* MgMnRu2 [R-3m, rhombohedral], under biaxial strain of -1.5% in the (0001) plane: r2SCAN volume 14 Å³/atom
* half-Heusler TiNiGe [F-43m], +1.6% uniaxial strain along [111]: LDA volume 14 Å³/atom